compound	space group	system	method	result
Sc₃InC₂	No. 194	-	r²SCAN	average Bader charge of Sc 1.67 e; average Bader charge of In -0.67 e; average Bader charge of C -2.17 e
C₃H₁₀BF₄N	No. 11	-	r²SCAN+rVV10	hole eff. mass (b direction) 16 mₑ; hole band mass in a direction inclined at 3° to [100] 18 mₑ
Mg₂CuGa	No. 11	-	r²SCAN	average Bader charge of Mg 1.51 e; average Bader charge of Cu -1.61 e; average Bader charge of Ga -1.42 e
CoSn₃(PO₄)₄	No. 6	-	r²SCAN+U shifted to the HSE06 gap	refractive index for 589 nm light polarised at an angle of 30° to the a-axis 1.83; n (λ = 589 nm, E at 30° to c) 1.84; index of refraction along b at a wavelength of 589 nm 1.87
BiMg₂O₄	No. 12	-	r²SCAN	ε1 at 633 nm 4.2; imaginary part of the dielectric function at 633 nm 0.04
LiScPu2O8	Cmmm	-	HSE	theoretical Eg^dir 2.37 eV
Y₆SnP₂Se₃	No. 12	119Sn Mössbauer spectrum	r²SCAN	Sn Mössbauer isomer shift with respect to CaSnO₃ or SnO₂ 1.92 mm/s; tin quadrupole splitting Δ -0.17 mm/s; main component Vzz of the EFG tensor at Sn 1.91 ×10²¹ V/m²; EFG asymmetry parameter η at the Sn site 0.66
La₄IrTe₃	No. 65	-	r²SCAN+rVV10	interband imaginary permittivity ε″ at 3 eV 8.6; interband imaginary permittivity ε″ at 5 eV 11
AgGa(SeO3)2	Pnma	-	r²SCAN shifted to the HSE06 gap	refractive index na at 589 nm 1.90; index of refraction along b at a wavelength of 589 nm 2.02; refractive index at 589 nm for light polarized along c 1.96
Ba₂Ru₇O₁₈	No. 2	-	r²SCAN	hole effective mass mh* at 10° from [010] 7.4 mₑ; effective hole mass along a direction tilted 11° from the normal to the b–c plane 13 mₑ; hole mass 10° off the ab-plane normal 22 mₑ
Rb₂SbO(OH)₅	No. 2	-	HSE	theoretical band-gap energy 5.0 eV
FrBiO2	C2/c	-	r²SCAN+rVV10	theoretical band-gap energy 2.7 eV